DFT results

Formula, Symmetry, Functional, Result
Ga₃PtSr₂, #69, r²SCAN, ρλ along the worst axis 54.4 ×10⁻¹⁶ Ω m²
Cu3OF5, P-1, r²SCAN, ρλ along the worst axis 624 ×10⁻¹⁶ Ω m²; transport spin polarization Pt -100 %
TaPd5Au2, I4/mmm, r²SCAN, ρλ along the worst axis 22.4 ×10⁻¹⁶ Ω m²
Ni₂Ti₃Zr₂, #12, r²SCAN, ρλ along the worst axis 24.2 ×10⁻¹⁶ Ω m²
MnNa₃Se₆Y₂, #12, r²SCAN, ρλ along the worst axis 557 ×10⁻¹⁶ Ω m²; transport spin polarization Pt 100 %
BaLaN₄, #5, r²SCAN, ρλ along the worst axis 39.6 ×10⁻¹⁶ Ω m²
Co₂CuSc₃, #123, r²SCAN, ρλ along the worst axis 14.1 ×10⁻¹⁶ Ω m²; transport spin polarization Pt 60 %
La₈PdPt₅, #82, r²SCAN, ρλ along the worst axis 31.4 ×10⁻¹⁶ Ω m²
Sc4Ru2RhSn, R-3m, r²SCAN, ρλ along the worst axis 22.9 ×10⁻¹⁶ Ω m²
BCo₂Fe₂La, #35, r²SCAN, ρλ along the worst axis 77.7 ×10⁻¹⁶ Ω m²
Al₅Co₂La, #71, r²SCAN, ρλ along the worst axis 22.6 ×10⁻¹⁶ Ω m²
BiS₃Sc₆, #11, r²SCAN, ρλ along the worst axis 83.5 ×10⁻¹⁶ Ω m²
GaSc₂Si₂, #127, r²SCAN, ρλ along the worst axis 22.5 ×10⁻¹⁶ Ω m²
AuHg₂Na₈, #12, r²SCAN, ρλ along the worst axis 23.4 ×10⁻¹⁶ Ω m²
InPd₅Sc₆, #71, r²SCAN, ρλ along the worst axis 14.8 ×10⁻¹⁶ Ω m²
Co₄Ge₁₂InY₇, #83, r²SCAN, ρλ along the worst axis 57.0 ×10⁻¹⁶ Ω m²